Calculated properties

At the PBEsol level, the open step along [11-2] on the (111) surface of Al3Sc (L12 structure, unreconstructed, one layer high, from the vicinal (132) surface with terraces 5.8 Å wide, lowest-energy edge termination in PBEsol at midway chemical potentials, whose least coordinated atom is Sc with 6 neighbours, with 0.33 more Sc atoms per period than the crystal and its terraces would have, for the Al atom with 6 neighbours within 3.46 Å) shows an atomic shift from the bulk-truncated position perpendicular to the vicinal plane (positive toward the vacuum) of -0.16 angstrom and an average bond length change relative to bulk of -2.7 %.

According to PBEsol, the [1̄21̄0]-oriented step edge on the (101̄0) face of Ru (#194) (unreconstructed, terrace ending in a close pair of planes, one layer high, from the vicinal (20-21) surface with terraces 8.5 Å wide, second lowest-energy edge termination in PBEsol, whose least coordinated atom is Ru with 6 neighbours, mean over the Ru atoms with 10 neighbours within 3.15 Å) has an atomic shift from the bulk-truncated position perpendicular to the vicinal plane (positive toward the vacuum) of 0.00 angstrom, an average bond length change relative to bulk of -0.8 % and a centre of gravity of the occupied d states referenced to the Fermi energy of -3.08 eV.